Simulation summary

| Formula | Symmetry | Case | Method | Remark | ΔE_f(q = +1) with the Fermi energy at the VBM [eV] | ΔE_f(q = 0) with the Fermi energy at the VBM [eV] | ΔE_f(q = -1) with the Fermi energy at the VBM [eV] | ΔE_f(q = -2) with the Fermi energy at the VBM [eV] | ΔE_f(q = -3) with the Fermi energy at the VBM [eV] |
|---|---|---|---|---|---|---|---|---|---|
| Ag1 P1 S4 Zn1 | Pna2_1, orthorhombic | Al atom occupying a Zn lattice site (Al_Zn), in the growth regime where the defect forms most readily | r²SCAN with HSE06 band edges | further charges may be stable | -0.68 | 1.77 | 4.21 | 7.52 | 10.55 |